DFT results

Crystal  System  Functional  Remark  Electric quadrupole coupling constant C_Q of the O-17 nucleus [MHz]
am-InGaZnO4  O atom (bonded to 2 In and 2 Ga at 2.04 to 2.20 Å), non-defective cell, melt-quench realization 6  r2SCAN with semicore states  such values missed their lab check; a learned potential made the glass  2.67